tetragonal BaAu2O4 (I41/a, No. 88), start: r²SCAN; G₀W₀@r2SCAN; lowest direct r2SCAN+G0W0 bandgap 3.18 eV; E_g,dir − E_g (G0W0 on r2SCAN) 0.03 eV
tetragonal Rb4SnO4 (I41/acd, No. 142); G₀W₀@r2SCAN; lowest direct r2SCAN+G0W0 bandgap 4.60 eV; E_g,dir − E_g (G0W0 on r2SCAN) 0.00 eV
triclinic Sr2Sn2V4WMoO22 (P1, No. 1), start: r²SCAN; G₀W₀@r2SCAN; lowest direct r2SCAN+G0W0 bandgap 4.58 eV; E_g,dir − E_g (G0W0 on r2SCAN) 0.02 eV
β-PrZnPO; G₀W₀@r2SCAN (remark: 4f levels left out); lowest direct r2SCAN+G0W0 bandgap 2.09 eV; E_g,dir − E_g (G0W0 on r2SCAN) 0.00 eV